| Formula | Symmetry | System | Method | Computed band gap E<sub>g</sub> [eV] |
|---|---|---|---|---|
| ZnLiRbTe<sub>2</sub> | I-4m2 | - | LMBJ | 2.54 |
| PtIr<sub>3</sub> | I4/mmm | (100) slab, 7.7 Å film | r2SCAN+SOC | 0.00 |